[r²SCAN] InGaZnO4 with an amorphous structure, Zn atom (neighbours O at 1.90, 1.97, 1.97 and 2.02 Å; nearest metal Ga at 2.97 Å), pristine, quenched model 6 (remark: not checked against measurements; a learned potential made the glass): initial-state Zn 1s core-level shift (CLS) from the mean Zn binding energy in the defect-free film = -0.49 eV